DFT results

HISS gives the (100) surface of SrAg2SbAs (P4/nmm) (6.9 Å film) (remark: doubtful: it includes the strain energy of another functional's geometry) a surface energy of 0.6 J/m2. r2SCAN+SOC gives the tetragonal BaAg$_2$GaSn (100) surface (P4/nmm) (11.8 Å thick layer) a surface energy of 0.7 J/m2. DFT-LDA predicts that the (110) surface of Mo4Cr (I4/m) (14.6 Å film) (remark: doubtful: it includes the strain energy of another functional's geometry) has a surface energy of 3.5 J/m2. r2SCAN+rVV10 predicts that the hexagonal CaLaNi$_4$Ge$_2$ (11$\bar{2}$0) surface (P$\bar{6}$m2) (10.2 Å thick layer) (remark: doubtful: it includes the strain energy of another functional's geometry) has a surface energy of 1.6 J/m2. HSE06 hybrid DFT predicts that the tetragonal Sc$_2$RhPd (110) surface (P4/mmm) (4.5 Å thick layer) (remark: doubtful: it includes the strain energy of another functional's geometry) has a surface energy of 1.4 J/m2. EAM (force field) predicts that the (110) surface of MoCo3Al2 (P4/mmm) (3.9 Å film) has a surface energy of 1.7 J/m2. GGA-PBEsol predicts that the (110) surface of Mg2ZnN2 (I4/mmm) (6.6 Å film) has a surface energy of 0.7 J/m2. r2SCAN meta-GGA gives the tetragonal IrRh$_4$In$_5$ (110) surface (P4/mmm) (8.8 Å thick layer) a surface energy of 1.3 J/m2. GGA-PBEsol predicts that the (001) surface of RbAuBr4 (P21/c) (4.4 Å film) has a surface energy of 0.1 J/m2. DFT-LDA gives the tetragonal Pu$_2$Pd$_2$In (101) surface (P4/mbm) (3.5 Å thick layer) (remark: not the ground state; doubtful: it includes the strain energy of another functional's geometry) a surface energy of 1.5 J/m2. r2SCAN meta-GGA predicts that the (010) surface of Co3PdNi6 (P21/m) (5.2 Å film) has a surface energy of 2.4 J/m2. GGA-PBEsol predicts that the (110) surface of ScNbCo2 (P4/mmm) (6.4 Å film) has a surface energy of 1.8 J/m2. r2SCAN meta-GGA predicts that the K2PtCl6-type Rb$_2$HfCl$_6$ (111) surface (11.7 Å thick layer) has a surface energy of 0.1 J/m2. N12 predicts that the orthorhombic PdZn$_5$ (010) surface (Cmmm) (17.3 Å thick layer) (remark: doubtful: it includes the strain energy of another functional's geometry) has a surface energy of 1.2 J/m2. HSE06 hybrid DFT gives the rhombohedral LiInSe$_2$ (11$\bar{2}$0) surface (R$\bar{3}$m) (11.7 Å thick layer) (remark: doubtful: it includes the strain energy of another functional's geometry) a surface energy of 0.4 J/m2. r2SCAN meta-GGA predicts that the (010) surface of La3Co2Ga3 (C2/m) (10.9 Å film) has a surface energy of 1.3 J/m2. GGA-PBEsol gives the (100) surface of Pd2Al (Pnma) (10.8 Å film) a surface energy of 1.9 J/m2. HSE06 hybrid DFT predicts that the trigonal PdAuIn$_2$ (10$\bar{1}$0) surface (P$\bar{3}$m1) (14.5 Å thick layer) (remark: doubtful: it includes the strain energy of another functional's geometry) has a surface energy of 0.7 J/m2. r2SCAN meta-GGA predicts that the monoclinic ordered In$_{0.25}$Al$_{0.75}$Sb (010) surface (Cm) (8.9 Å thick layer) has a surface energy of 0.6 J/m2. r2SCAN+SOC gives the tetragonal BaRuIrGe$_2$ (100) surface (I$\bar{4}$m2) (12.8 Å thick layer) (remark: doubtful: it includes the strain energy of another functional's geometry) a surface energy of 1.4 J/m2. GGA-PBEsol gives the hexagonal Y$_3$NiGa$_3$Si$_2$ (10$\bar{1}$0) surface (P$\bar{6}$2m) (5.9 Å thick layer) a surface energy of 1.3 J/m2. rev-vdW-DF2 gives the (001) surface of SrZnGa2 (Cmcm) (6.7 Å film) (remark: doubtful: it includes the strain energy of another functional's geometry) a surface energy of 0.7 J/m2. HSEsol gives the (11-20) surface of K3Na3Bi2 (P3m1) (11.3 Å film) (remark: doubtful: it includes the strain energy of another functional's geometry) a surface energy of 0.3 J/m2. GGA-PBEsol gives the tetragonal Cu$_2$InAlSe$_4$ (100) surface (I$\bar{4}$2m) (5.7 Å thick layer) a surface energy of 0.7 J/m2. r2SCAN+SOC predicts that the rhombohedral BaSrMgPd (11$\bar{2}$0) surface (R3m) (4.6 Å thick layer) has a surface energy of 0.4 J/m2. HISS predicts that the cubic ScHfZn$_2$ (110) surface (Fm$\bar{3}$m) (4.6 Å thick layer) (remark: doubtful: it includes the strain energy of another functional's geometry) has a surface energy of 1.5 J/m2. r2SCAN meta-GGA predicts that the tetragonal Ti$_2$MoAl (110) surface (P4/mmm) (13.7 Å thick layer) has a surface energy of 2.3 J/m2. HSE06 hybrid DFT gives the (110) surface of AgCu4 (P4/mmm) (7.6 Å film) (remark: doubtful: it includes the strain energy of another functional's geometry) a surface energy of 1.2 J/m2. SOGGA gives the (11-20) surface of NaCd4As3 (R-3m) (11.1 Å film) (remark: doubtful: it includes the strain energy of another functional's geometry) a surface energy of 0.5 J/m2. r2SCAN+D3(BJ) gives the hexagonal Sc$_4$SnBiN$_2$ (11$\bar{2}$0) surface (P$\bar{6}$m2) (5.0 Å thick layer) a surface energy of 1.5 J/m2. GGA-PBEsol predicts that the tetragonal CaGa$_3$Al (100) surface (I4mm) (10.8 Å thick layer) has a surface energy of 0.8 J/m2. SevenNet-l3i5 (machine-learned potential) gives the orthorhombic Ir$_2$Ni$_5$Ga (110) surface (Fmmm) (4.2 Å thick layer) a surface energy of 1.9 J/m2.